We ran LDA+SOC on rhombohedral CuAl6 in #148 and found that its density of states N(E) averaged over approximately EF ± 0.2 eV is 0.372 states/eV per atom. When δ-AuSn (pressurized to 4 GPa) is calculated with PBEsol+D3(BJ), the density of states N(E) averaged over approximately EF ± 0.2 eV is 0.313 states/eV per atom and the mean Fermi speed is 11.61 10⁵ m/s. We ran optB88-vdW on cubic CdIn in #227 and found that its density of states N(E) averaged over approximately EF ± 0.2 eV is 0.459 states/eV per atom and its mean Fermi speed is 11.13 10⁵ m/s. When tetragonal TiAlN2 in #115 is calculated with LDA, the density of states N(E) averaged over approximately EF ± 0.2 eV is 0.556 states/eV per atom and the mean Fermi speed is 3.095 10⁵ m/s.